Calculated properties

Task: estimate the rev-vdW-DF2 result for SiI₂OCH(CH₃)₂* → CH₃CH(CH₃)O* + SiI₂* on the Si/Ti-terminated C54-TiSi₂(131) surface, indexed with a < b < c (remark: further bonds break past the saddle).
Answer: r(O···Si) of the scissile bond in the transition structure 2.51 angstrom, imaginary frequency of the transition state (magnitude, rigid slab) 142 cm-1, net charge on the adsorbate at the saddle point (Bader partitioning) -0.86 e and ZPE difference between transition state and initial state -0.03 eV

Task: estimate the rev-vdW-DF2 result for the SiH₃OC(CH₃)(CHC(CH₃)(O))* → acac* + SiH₃* step on NiSi(010) (Ni/Si termination, axes b < a < c) (acac: acetylacetonate).
Answer: r(O···Si) of the scissile bond in the transition structure 2.31 angstrom, imaginary frequency of the transition state (magnitude, rigid slab) 142 cm-1, net charge on the adsorbate at the saddle point (Bader partitioning) -1.86 e and ZPE difference between transition state and initial state 0.00 eV